Calculated properties

| Formula | Case | Functional | Remark | Mean length of the stretching bonds [Å] |
|---|---|---|---|---|
| SiO₂ (amorphous, surface OH: 4.1 nm⁻²) | band of the O-H stretch of hydrogen-bonded OH bonded to Si (the lower in wavenumber of 2 such; one mode per cell) at the reacting site before the step O-H* + SiMe3(OMe) → O-SiMe2(OMe)* + CH4, A_cell = 1.5 nm² | GGA-PBEsol | one small patch, and a learned potential made the glass | 0.993 |